crystal  space group  case  method  formation energy [eV/atom]  experimental value
TbAgOSe  P4/nmm  -  DFT (r2SCAN)  -2.19  -
YMn₆Sn₄Ge₂  P6/mmm  -  DFT (r2SCAN)  -0.25  -
LaNi₂P₂  P4/nmm  -  DFT (r2SCAN)  -1.06  -
Cu₃BS₄  I4̄2m  -  r²SCAN+rVV10  -0.42  -
orthorhombic germanium monoselenide  -  -  vdW-DF-cx  -0.24  formation enthalpy -50.3 kJ/mol (298.15 K, fluorine combustion calorimetry)
Tl4V2O7  P-3m1  -  hybrid DFT (HSE06)  -1.73  -
TiNb₅C₄  C2/m  -  DFT (r2SCAN)  -0.66  -
Na₂BaO₂  P3̄m1  -  r²SCAN+rVV10  -1.96  -
tetragonal lead bismuth niobate  -  -  hybrid DFT (HSE06)  -1.95  -
Ag2Cu2TiS4  I-42m  no spin  r²SCAN+rVV10  -0.66  -
HfZr₅N₃  Cmmm  -  DFT (r2SCAN)  -1.38  -
RaMn₂O(AsO₄)₂  C2  -  r²SCAN+U  -1.98  -